According to HSE, KGa3Al2SnP6 (No. 156) has a net magnetic moment μ of 0.00 μB/atom.
According to r²SCAN+rVV10, ZrTiTe6 (Pm) has a theoretical density of 6.61 g cm⁻³, an energy above the convex hull of competing phases of 34 meV per atom, an atomisation energy per atom of 3.94 eV per atom and a D(EF) of 0.26 per eV per atom.
At the Boltzmann equation in PET-MAD, on a structure that the potential relaxed and DFT didn't level, ZnAl10O16 (No. 160) (temperature: 300, grain: 20) shows a wave-like tunneling fraction of κL at room temperature from the Boltzmann transport equation with a machine learning potential of 4.01 %, a 4ph share of the total scattering rate of heat-carrying phonons at room temperature (phonon BTE with an ML potential) of 2.2 %, a phonon mean-free-path at a normalised accumulated thermal conductivity of 0.5 at room temperature (Peierls–Boltzmann equation, ML interatomic potential) of 106.0 nm, a κ_lat (a axis, 300 K, MLIP-BTE) of 20.95 W/m·K, a MLIP-based phonon thermal conductivity in the b direction at room temperature from Boltzmann transport theory of 20.95 W/m·K and a MLIP-based BTE lattice thermal conductivity along c at room temperature of 15.46 W/m·K.
According to strained cells' stresses (r²SCAN+rVV10), Pb7Bi4Te11Se2 (P-1) (temperature: 600, bands: hse06, carriers: electrons, doping: 19) has a longitudinal elastic stiffness given to AMSET of 59 GPa.
According to r²SCAN+rVV10, NaLiMgSiS4 (Pc) has an incompressibility of 39 GPa.
According to r²SCAN, Sc4InSe6 (No. 63) has a calculated E_gap of 0.00 eV.
According to r²SCAN, the (10-2) facet of Pt5Se4 (No. 14) has a γ_surf of 0.66 J/m^2.
At the r²SCAN+rVV10 level, the (012) facet of Zr2Co2SnTe (No. 26) shows a γ_surf of 1.50 J/m^2.